First-principles data

Sr2NiBON(111) surface in No. 129, spin-restricted | r2SCAN+rVV10 | work function Φ 2.24 eV